First-principles data

We ran GGA-PBEsol on a lone Mo adatom on stepped Pd(111) at the B step (triangular microfacet) (remark: the same calculation in r2SCAN+rVV10 missed its lab check on barriers; the adatom is metastable, as it's lower once it enters or rearranges the surface; a lower route may have been missed; the program warned about an electronic state; functionals disagree on its spin) and found that its barrier for adatom descent by rolling over the step edge, from the upper-edge site is 1.178 eV and its step-down diffusion barrier via atomic exchange, relative to the upper-edge site is 0.144 eV.